{"compound": "ZnPd2Y3", "space_group": "P4/mmm", "system": "substitutional cobalt on the palladium site, substitution level 1/8", "method": "SCAN+rVV10", "remark": "doubtful: it includes the strain energy of another functional's geometry", "substitution energy [eV]": 1.97}
{"compound": "ordered Mg3In0.75Ga0.25", "space_group": "P4/mmm", "system": "substitutional aluminum on the magnesium site (site 4 of 5), substitution level 1/48", "method": "optB88-vdW", "remark": "doubtful: it includes the strain energy of another functional's geometry", "substitution energy [eV]": 0.25}
{"compound": "Y4C5", "space_group": "Pbam", "system": "substitutional phosphorus on the carbon site (site 1 of 3), substitution level 1/20", "method": "vdW-DF2", "remark": "doubtful: it includes the strain energy of another functional's geometry", "substitution energy [eV]": -1.33}
{"compound": "ordered Sc0.125In0.375Ga0.5N", "space_group": "Pm", "system": "substitutional oxygen on the nitrogen site (site 8 of 8), substitution level 1/16", "method": "r2SCAN", "substitution energy [eV]": -1.49}